Computed values

compound, space group, theory, result, experiment
TiVO4, Cmmm, r2SCAN, N(E) within ~0.2 eV of E_F 0.445 states/eV per atom; degree of spin polarisation around E_F 100 %; max. atomic spin moment m_s 1.015 μB, -
yttrium titanium oxide (YTiO3), R3c, r2SCAN, N(E) within ~0.2 eV of E_F 0.266 states/eV per atom; degree of spin polarisation around E_F 99.98 %; max. atomic spin moment m_s 0.621 μB, "YTiO3 (Pnma): ordered moment = 0.77 μB (powder, for Ti, low temperature, neutron diffraction)"
fluorite-type PtSn2, Fm-3m, PBEsol, N(E) within ~0.2 eV of E_F 0.336 states/eV per atom; average electron speed at the Fermi level 9.061 10⁵ m/s; G_Hill 26.91 GPa; VRH Young's modulus 74.55 GPa; single-crystal elastic constant C11 151.3 GPa; single-crystal elastic constant C12 86.25 GPa, -
cadmium copper oxide (CdCu2O3), I-4m2, PBE, N(E) within ~0.2 eV of E_F 0.423 states/eV per atom; degree of spin polarisation around E_F -41.95 %; max. atomic spin moment m_s 0.576 μB, -